DFT results

HSE06 run on Be2SiS4 in I-4, tetragonal finished: calculated E_g^dir = 3.51 eV
HSE06 run on CsRb2TaTe4 in Pnma, orthorhombic finished: calculated E_g^dir = 2.21 eV
HSEsol run on ordered RhGe0.5Si0.5Te in P2_1, monoclinic finished: calculated E_g^dir = 1.23 eV, ρ = 8.26 g/cm³
HSE06 run on Rb3Ag2GaSeS3 in P21/c finished: calculated E_g^dir = 2.90 eV
r2SCAN+rVV10 run on CoSbSe in P2_13, cubic finished: calculated E_g^dir = 0.85 eV
HSE06 run on BeAl2GeAs4 in I-42m, tetragonal finished: calculated E_g^dir = 1.86 eV, calculated band gap with SOC = 1.37 eV
HSE06 run on Al2SeO6 in P4_2/mnm, tetragonal finished: calculated E_g^dir = 3.49 eV, calculated band gap with SOC = 3.50 eV
r2SCANh run on In3Sn3RuSi2AsO8 in R3, rhombohedral finished: calculated E_g^dir = 2.18 eV, calculated band gap with SOC = 2.18 eV, ρ = 6.12 g/cm³, signed distance to the hull of all other phases (positive above) = 180 meV atom⁻¹
r2SCAN+U run on Rb2FeTiO4 in I-4, tetragonal finished: calculated E_g^dir = 2.87 eV
HSE06 run on NaCaPbInSe4 in C2/c finished: calculated E_g^dir = 0.89 eV
HSE06 run on AgHgAsF6 in P312, trigonal finished: calculated E_g^dir = 2.60 eV, calculated band gap with SOC = 2.24 eV
HSE06+D3 run on Ga5As5H5I2BrCl2 in P3m1 finished: calculated E_g^dir = 1.42 eV, calculated band gap with SOC = 1.07 eV, ρ = 4.25 g/cm³, signed distance to the hull of all other phases (positive above) = 49 meV atom⁻¹
HSE06 run on aurous iodide (AuI) in P4/nmm, tetragonal finished: calculated E_g^dir = 0.97 eV
r2SCAN+rVV10 run on MgBe2S3 in Cmc2_1, orthorhombic finished: calculated E_g^dir = 4.44 eV
HSE06 run on TlPb4LaSe6 in I41/amd finished: calculated E_g^dir = 0.72 eV
HSE06 run on Li3Ti4Ni4In3Sn in R3m, rhombohedral finished: calculated E_g^dir = 0.81 eV
HSE06 run on ZrSnO4 in R-3m, rhombohedral finished: calculated E_g^dir = 3.75 eV, calculated band gap with SOC = 3.65 eV
HSE06 run on CsPrGaPS2 in Cmcm, orthorhombic (remark: 4f levels left out) finished: calculated E_g^dir = 2.10 eV
HSE06+D3 run on RaCd2Sb2 in Pnma finished: calculated E_g^dir = 0.68 eV, ρ = 7.48 g/cm³, signed distance to the hull of all other phases (positive above) = -44 meV atom⁻¹
r2SCAN+rVV10 run on RbKPdP2 in Cmc2_1, orthorhombic finished: calculated E_g^dir = 0.64 eV
HSE06 run on VS3 in Pnnm, orthorhombic finished: calculated E_g^dir = 1.50 eV
HSE06 run on Be2AlCN in R3m, rhombohedral finished: calculated E_g^dir = 3.76 eV
r2SCAN+U run on Cs12Cu5V6O24 in C2/m finished: calculated E_g^dir = 1.48 eV, calculated band gap with SOC = 1.47 eV
HSE06 run on barium perrhenate (BaRe2O8) in P31m, trigonal finished: calculated E_g^dir = 5.65 eV